Calculated properties

We ran r²SCAN on CsSrAlI6 [P312, #149] and found that its density is 3.643 g/cm³, its mean distance to the nearest neighbour is 2.965 Å, its lattice constant a is 7.960 Å, its lattice constant c is 8.381 Å and its mean distance from the Al site to its 6 nearest neighbours is 2.791 Å.
When CO2 [P42/mnm] (at 6 GPa) is calculated with r2SCANh, the calculated band gap is 8.11 eV.
When InBiTa2O8 [P-1, #2] (biaxially strained by -0.8% in the (001) plane) is calculated with HSE06, the calculated band gap is 4.50 eV.
When Ca2GaSbO6 [C2/m] is calculated with HSE06, the mean distance from the Ga site to its 6 nearest neighbours is 1.984 Å.